Computed values

Calculations on AlGa4N3As2 [P1] with DFT (PBEsol) (remark: doubtful) yield a static dielectric constant ε0 of 15.

Calculations on Sc2Ga3AlN6 [Cmmm] with DFT (PBEsol) (remark: doubtful) yield a static dielectric constant ε0 of 81.

With DFT (PBEsol), we obtain for Ga2AlAsP2 [C2221] a static dielectric constant ε0 of 13.

With DFT (PBEsol), we obtain for Y2VAsO8 [I-4m2] a static dielectric constant ε0 of 11.

Calculations on NaIn2BiI6 [R3] with DFT (PBEsol) yield a static dielectric constant ε0 of 14.

With DFT (PBEsol), we obtain for Sc3AlO6 [Cmc2_1] a static dielectric constant ε0 of 17.

Calculations on InGaAl2B2P6 [P1] with DFT (PBEsol) (remark: doubtful) yield a static dielectric constant ε0 of 12.

Calculations on MgCu2SiSTe3 [Cm] with DFT (PBEsol) (remark: doubtful) yield a static dielectric constant ε0 of 12.

Calculations on MgGa2S2Te2 [P1] with DFT (PBEsol) yield a static dielectric constant ε0 of 11.

With DFT (r2SCAN), we obtain for LaLu7Si8O28 [P1] a static dielectric constant ε0 of 10.

With DFT (PBEsol), we obtain for AgAuAl2O4 [P-6m2] a static dielectric constant ε0 of 12.

Calculations on InGa2Al2P5 [I-4m2] with r²SCAN+D3(BJ)-ATM yield a static dielectric constant ε0 of 11.